Simulation summary

Y6RhO12 in R-3 by HSE06 => calculated minimum direct band gap 1.44 eV
Mg₃IO₆ in R3̄, #148 by r2SCAN => volume per atom 11.7 A^3/atom
Sc₅MgNi₄ in P4/mmm, #123 by r2SCAN => average volume of scandium atoms by Bader partitioning 12.0 Å^3, average volume of magnesium atoms by Bader partitioning 23.8 Å^3, average volume of nickel atoms by Bader partitioning 22.1 Å^3
La₄InSnN in Cmcm, #63 by r2SCAN => ρλ product along the least favorable axis 62.8 ×10⁻¹⁶ Ω m²
TlPtSe in C2/m, #12 by HSE06 => calculated Eg (with SOC) 0.00 eV
Sc4FeAg3 in P4/mmm by r2SCAN => saturation magnetisation μ_0M_s 0.077 T, spin polarization P at the Fermi energy -21 %
Ca₆Pd₅Pt in Cmmm, #65 by r2SCAN => L* 85, colour parameter a* 0.00, yellowness (b*) 16, CIELAB chroma C* 16
ScMgIn in P63/mmc by r2SCAN => Sc 3d contribution to N(EF) in states per eV per Sc atom 0.39, In 5s contribution to N(EF) in states per eV per In atom 0.002, In 5p contribution to N(EF) in states per eV per In atom 0.11